When Ru on Al's site in wurtzite AlN (P63mc) (charge -1, spin 1, about C3v symmetry, nucleus: Al with 4 N at 1.88 to 1.90 Å, 5.41 Å from the atom with the most spin, mean of 3 alike) is calculated with PBEsol on HSE06 geometries (remark: the ground state is unsure), the quadrupole coupling constant CQ(²⁷Al) is 2.04 MHz and the atomic spin population (Voronoi partitioning) is 0.002 electrons.

When Ni on the Al site in alpha-alumina (charge 0, spin 1/2, about C1 symmetry, nucleus: Al with 6 O at 1.84 to 1.98 Å, 3.49 Å from the atom with the most spin) is calculated with HSE06, the quadrupole coupling constant CQ(²⁷Al) is 2.38 MHz, the asymmetry parameter η is 0.67, the atomic spin population (Voronoi partitioning) is 0.002 electrons, the local p-channel spin population (PAW-sphere projection) is 0.001 electrons and the integrated d spin density inside the atomic PAW sphere is 0.001 electrons.